Simulation summary

With HSE06 on r2SCAN geometries, we obtain for an In atom (neighbours O at 2.09, 2.10, 2.13, 2.14 and 2.16 Å; nearest metal Zn at 3.28 Å; 5.2 Å from the defect) at an O vacancy (charge +1; the missing O was bonded to 1 In, 1 Ga and 2 Zn; nearest metals Ga at 2.0 Å, Zn at 2.1 Å, Zn at 2.3 Å, In at 2.6 Å and Ga at 3.3 Å) in amorphous multicomponent oxide with In, Ga and Zn cations in a mole ratio of 3:1:2 (remark: a learned potential made the glass; this form is never the stable one in HSE06) a site-projected s spin magnetisation (PAW sphere) of 0.002 electrons, a p-orbital spin population in the atom's PAW sphere of 0.001 electrons and a d component of the site-projected spin magnetisation (PAW sphere) of 0.000 electrons.
Calculations on the RP-type layered perovskite Sr₂TiO₄ ((001) film, +1% epitaxial strain, I4/mmm structure) with PBEsol (remark: not checked against measurements) yield a minimum Γ-point optical phonon wavenumber (28-atom cell, without LO/TO splitting) of 57 cm⁻¹ and a max. optical phonon freq. at Γ (28-atom cell, no NAC) of 784 cm⁻¹.
With r2SCAN, we obtain for an O atom (neighbours Ga at 1.83 Å (which has 4 O), Ga at 1.84 Å (4 O), Ga at 1.90 Å (3 O); 2.99 Å from the defect) at an O vacancy holding one H (charge 0; as H on metal; the missing O was bonded to 4 Ga; nearest metals Ga at 1.6 Å, Ga at 2.0 Å, Ga at 2.2 Å, Ga at 2.2 Å and Ga at 3.3 Å) in amorphous Ga2O3 (remark: a learned potential made the glass; it may ionize in a larger cell; this form is never the stable one in HSE06) a site-projected s spin magnetisation (PAW sphere) of 0.011 electrons and a p-orbital spin population in the atom's PAW sphere of 0.042 electrons.
With r2SCAN + T-matrix and Boltzmann transport, we obtain for a platinum-on-silicon substitution in 3C-silicon carbide (charge state +2, free-carrier scattering neglected, defect concentration 1 × 10²⁰ cm⁻³) (remark: this method missed its lab check on dopants that give free carriers; the defect's scattering is probably a little low) a LTC at 300 K with a 20 nm boundary MFP of 30.0 W/m·K, a LTC at 300 K with a 100 nm boundary MFP of 65.5 W/m·K and a LTC at 300 K with a 1000 nm boundary MFP of 101 W/m·K.
Calculations on a rhenium-on-aluminum substitution in corundum (aluminum oxide) with r2SCAN yield a QTAIM charge of the Re atom with the defect in the +4 charge state of 3.14 e, a QTAIM charge of the Re atom with the defect in the +3 charge state of 2.89 e, a QTAIM charge of the Re atom with the defect in the +2 charge state of 2.60 e, a QTAIM charge of the Re atom with the defect in the +1 charge state of 2.25 e, a QTAIM charge of the Re atom with the defect in the 0 charge state of 1.74 e and a QTAIM charge of the Re atom with the defect in the -1 charge state of 1.16 e.
With r2SCAN+rVV10, we obtain for antipolar Pbca-Hf₀.₅Zr₀.₅O₂ with 6.25% of the host cations replaced by dysprosium and 1.56% of the oxygen sites left vacant to compensate (fully relaxed, single Hf₁₅Zr₁₅Dy₂O₆₃ SQS) an ECN(Dy) of 6.4, a mean bond length around Dy of 2.267 Å, an ECN(Hf) of 6.8, a mean bond length around Hf of 2.133 Å, an ECN(Zr) of 6.7 and a mean bond length around Zr of 2.146 Å.
Calculations on Al(C₂H₅)₂F* on Al/Rh-terminated RhAl(110) with rev-vdW-DF2 (remark: this method missed its lab check) yield an adsorption energy, with more negative values meaning stronger binding of -1.90 eV and a formation energy taking Al(s), CH₄(g), HF(g) and H₂(g) as the reference states of -0.39 eV.
Calculations on the gas-phase reaction HfCl3(OtBu) → HfCl3(OH) + Me2C=CH2 with ωB97M-V//PBE0-D3(BJ) in PySCF (remark: not checked against measurements) yield a one-step enthalpy of the transition state relative to the reactants at 298 K of 207.6 kJ/mol.